DFT results

crystal	symmetry	theory	result
CsPu2O6	P-1	r²SCAN	nearest-neighbour Pu–O distance 1.88 angstrom; nearest-neighbour Cs–O distance 3.37 angstrom
calcium silver fluoride CaAg6F12	P-1	r²SCAN	nearest-neighbour Ag–F distance 2.07 angstrom; nearest-neighbour Ca–F distance 2.20 angstrom
SrNiN	P42/mmc	r²SCAN	nearest-neighbour Ni–N distance 1.80 angstrom; nearest-neighbour Sr–N distance 2.64 angstrom
sodium uranium plutonium sulfide Na4UPu3S8	R-3m	r²SCAN	nearest-neighbour U–S distance 2.80 angstrom; nearest-neighbour Pu–S distance 2.81 angstrom; nearest-neighbour Na–S distance 2.95 angstrom
plutonium monoantimonide	P4/mmm	r²SCAN+rVV10	Pu–Pu nearest-neighbor distance 3.21 angstrom; Sb–Sb nearest-neighbor distance 3.21 angstrom
cesium neptunium chloride CsNpCl6	P-1	r²SCAN+rVV10	nearest-neighbour Np–Cl distance 2.52 angstrom; nearest-neighbour Cs–Cl distance 3.65 angstrom
Pu2N2Se	P63/mmc	r²SCAN	nearest-neighbour Pu–N distance 2.26 angstrom; nearest-neighbour Pu–Se distance 3.04 angstrom
nickel cobalt chromium sulfide NiCo3Cr8S16	Pmm2	r²SCAN	nearest-neighbour Ni–S distance 2.25 angstrom; nearest-neighbour Co–S distance 2.28 angstrom; nearest-neighbour Cr–S distance 2.38 angstrom